DFT results

crystal, case, theory, remark, result
"NH2/NH-terminated β-Si3N4(0001) (6.0 NH2 nm⁻², 6.0 NH nm⁻²)", "band of the rock of NH2 bonded to Si (the higher in wavenumber of 2 such; 4 modes per cell) at the reacting site after the step N-H* + MoCl5 → N-MoCl4* + HCl, slab model with a cell area of 1.5 nm²", DFT (PBEsol), not checked against measurements; the product may have lower forms, infrared band strength per cell for out-of-plane polarisation 24 km/mol
clean (2 × 1) Si(001) surface, "band of the antisymmetric Si-H stretch of SiH2 bonded to two Si (one mode per cell) at the reacting site after the step SiH2(g) → SiH2* (at the two atoms of one dimer (bare Si and bare Si)), slab model with a cell area of 2.4 nm²", rev-vdW-DF2, not checked against measurements; the product may have lower forms, infrared band strength per cell for out-of-plane polarisation 0.0 km/mol
"SiO2(101) (α-cristobalite, 4.9 single silanols/nm²)", "band of the Si-O stretch of OH bonded to Si (mixed with the motion of the slab's own bonds; one mode per cell) at the reacting site after the step O-H* + InMe3 → O-InMe2* + CH4, slab model with a cell area of 1.6 nm²", DFT (PBEsol), not checked against measurements; the product may have lower forms, infrared band strength per cell for out-of-plane polarisation 31 km/mol
otherwise H-covered 4H-SiC(000-1) with bilayer steps, "band of the antisymmetric deformation of SiH3 bonded to Si (2 modes per cell) at the reacting site after the step SiH4(g) → SiH3* + H* (at an atom of a step's edge and the lower terrace's nearest (bare Si and bare C); with very narrow terraces), slab model with a cell area of 2.6 nm²", DFT (PBEsol), not checked against measurements; the product may have lower forms, infrared band strength per cell for out-of-plane polarisation 10 km/mol
"hydroxylated α-Al2O3(0001), with 15.3 bridging OH per nm²", "band of the bend of OH bonded to two Al (the highest in wavenumber of 5 such; one mode per cell) at the reacting site after the step O-H* + MoCl5 → O-MoCl4* + HCl, 1.4 nm² cell", r2SCAN+rVV10, not checked against measurements; the product may have lower forms, infrared band strength per cell for out-of-plane polarisation 0.8 km/mol
hydroxylated m-HfO2(-111) with 2.3 terminal and 2.3 bridging OH groups per nm², "band of the rock of CH3 bonded to Si (mixed with the antisymmetric Si-C stretch of CH3 bonded to Si; the 2nd highest in wavenumber of 3 such; 2 modes per cell) at the reacting site after the step O-H* + SiMe3(NMe2) → O-SiMe3* + HNMe2, slab model with a cell area of 1.3 nm²", DFT (PBEsol), "not checked against measurements; the product may have lower forms; rough, from few k-points", sum of the two in-plane components of the infrared intensity per cell 74 km/mol
"AlN(10-10), with one NH2 on each top Al and one H on each top N", "band of the rock of CH3 bonded to Si (mixed with the antisymmetric Si-C stretch of CH3 bonded to Si; the 3rd highest in wavenumber of 3 such; 2 modes per cell) at the reacting site after the step N-H* + SiMe3(NMe2) → N-SiMe3* + HNMe2, 0.9 nm² cell", r2SCAN+rVV10, not checked against measurements; the product may have lower forms, infrared band strength per cell for out-of-plane polarisation 0.4 km/mol
bare (0001)-oriented Ru, "band of the antisymmetric deformation of CH3 bonded to N (the lower in wavenumber of 2 such; 2 modes per cell) at the reacting site before the step NMe2* + H* → HNMe2 (earlier: HNMe2 dissociates at a bond to H), slab model with a cell area of 1.0 nm²", DFT (PBEsol), not checked against measurements, infrared band strength per cell for out-of-plane polarisation 0.1 km/mol